When CH3N(CH3)NH* on N/Ti-terminated TiN(100) is calculated with rev-vdW-DF2, the shortest bond from adsorbate N to surface Ti is 2.02 Å, the C-N bond length within the adsorbate is 1.47 Å and the N-N bond length within the adsorbate is 1.44 Å.